Calculated properties

compound  symmetry  functional  remark  formation energy per atom [eV atom⁻¹]  measured
SrRhSn  P4/nmm, tetragonal  MACE-MPA-0 (machine-learned potential)  -  -0.64  -
Ag2CdSiS4  Pmn21, orthorhombic  LAK  doubtful: it includes the strain energy of another functional's geometry  -0.67  -
ordered PbGe0.5Si0.5O4  C2/m, monoclinic  HSE06 hybrid DFT  -  -1.32  -
ZrNb5C6  P4/mmm, tetragonal  rMS-RPBEl  doubtful: it includes the strain energy of another functional's geometry  -0.63  -
ZrMnAu4  C2/m  r2SCAN+rVV10  -  -0.48  -
TaRh2  Cmmm, orthorhombic  DFT (PBEsol)  -  -0.61  -
Ir2Si3  P63/mmc, hexagonal  OFR2  -  -0.54  -
Ca2MgNSb  P4/mmm, tetragonal  WC  -  -1.01  -
BaCu2SnS3Se  P1, triclinic  DFT (PBEsol)  -  -0.79  -
MgCdSnSeS2  Cm, monoclinic  PET-OMat-S (machine-learned potential)  -  -0.72  -
ordered Hf1.5Zr0.5OS  P3m1, trigonal  MACE-MPA-0 (machine-learned potential)  -  -1.87  -
Pb2CdSnS4  Pmm2, orthorhombic  SCAN+rVV10  doubtful: it includes the strain energy of another functional's geometry  -0.58  -
LaHTe2  P21/m, monoclinic  PBEsol+D3(BJ)  doubtful: it includes the strain energy of another functional's geometry  -0.80  -
SrPtTeO6  P312  DFT-LDA  -  -1.80  -
CsGaSbH  P3m1, trigonal  r2SCAN+D3(BJ)  doubtful: it includes the strain energy of another functional's geometry  -0.42  -
Mg3Pd2AuGa3  P-62m, hexagonal  PET-OMat-S (machine-learned potential)  -  -0.52  -
SrMgAg5  I-4m2, tetragonal  HSE06 hybrid DFT  -  -0.20  -
Hf2WC3  P-3m1  HSE06 hybrid DFT  doubtful: it includes the strain energy of another functional's geometry  -0.68  -
HfSi  Cmcm  r2SCAN+rVV10  doubtful: it includes the strain energy of another functional's geometry  -0.87  HfSi (Pnma): formation enthalpy -34 kcal/mol (298 K, listed as formation energy)
SrSnSSe  Pmm2, orthorhombic  MS2  doubtful: it includes the strain energy of another functional's geometry  -1.32  -
Ru2AlSi2  P-3m1, trigonal  rMS-RPBEl  -  -0.40  -
BiInO2S  P4mm, tetragonal  r2SCAN meta-GGA  -  -1.29  -
ordered MoAs0.5P0.5  Pmc21, orthorhombic  AM05  -  -0.46  -
ordered PtSe0.25S0.75  I-42m, tetragonal  DFT (PBEsol)  -  -0.39  -